RhRu (space group P2/m)
functional: DFT-PBE
min. NN distance for Rh: 2.652 Å

In4GaP4As (space group R3m)
functional: GFN1-xTB (tight binding)
softest optical mode frequency at q = 0 (negative if unstable): 24.82 1/cm

InSbSTe2, 2D sheet
functional: DFT-PBE
average nearest-neighbor distance ⟨dNN⟩: 2.877 Å
thickness excluding van der Waals radii: 6.989 Å
lattice parameter a: 4.145 Å
⟨d⟩ from the In site to its 3 NNs: 2.635 Å

TiZrCa2O6 (space group I4/m)
functional: BLYP
formation energy from the elements: -3.3 eV atom⁻¹

W3Hf3Sb2 (space group R32)
functional: DFT-PBEsol
electronic density of states near the Fermi level (within about 0.2 eV): 0.438 states/eV per atom

Ge2C3 (space group R-3m)
functional: DFT (LDA)
V/N: 11 A^3/atom

GaCoLiF6 (space group P321)
functional: DFT-r2SCAN
theoretical k-mesh bandgap (can be wider than the actual bandgap, values under 0.1 eV given as 0): 2.01 eV

epsilon-GaTe
functional: DFT (LDA)
formation energy from the elements: -0.3 eV atom⁻¹
measured: GaTe (C2/m): formation enthalpy = -78 kJ/mol (298 K, calorimetry)

Zr5Hf2N7 (space group C2/m), 48% unlike-species pairs, C2/m ordering
functional: DFT-PBEsol
electronic density of states near the Fermi level (within about 0.4 eV): 0.314 states/eV per atom
E − E(C2/m order, 38% unlike pairs): 0.921 meV/atom

Al2Ti5C3 (space group R-3m), [0001] axis strained uniaxially by -0.5%
functional: DFT-PBE
mean strain normal to the load axis: 0.082 %

Zr2SrBaO6 (space group Amm2)
functional: DFT-PBEsol
lattice parameter a: 8.317 Å
cell parameter along the b axis: 5.884 Å
lattice constant c: 5.898 Å
theoretical density: 5.792 g/cm^3
average nearest-neighbor distance ⟨dNN⟩: 2.212 Å

AlBiO3 (space group R3m)
functional: rSCAN
harmonic mean of the directional hole effective masses: 2.156 m0

2H delafossite GaCuO2, -1.5% (0001) biaxial strain
functional: DFT-PBE
remark: doubtful
harmonic mean of the directional hole effective masses: 2.776 m0

Cd3ZnS4 (space group Cm), -1.2% uniaxial strain along [100]
functional: MACE-MPA-0 (machine-learned potential)
E(ε) − E(0): 0.567 meV/atom
σ (uniaxial, tension positive): -0.607 GPa

TiZrPb2O6 (space group Amm2)
functional: DFT-PBE
theoretical minimum direct energy gap: 2.213 eV

CsW2O6 (space group Fd-3m), +1% biaxial strain in the (001) plane
functional: DFT-PBEsol
theoretical density: 7.103 g/cm^3
average nearest-neighbor distance ⟨dNN⟩: 2.077 Å
minimum distance from O to its nearest neighbors: 1.928 Å
longest O–X distance (X = first-shell neighbor): 1.941 Å
strain along the (001) plane normal: -0.720 %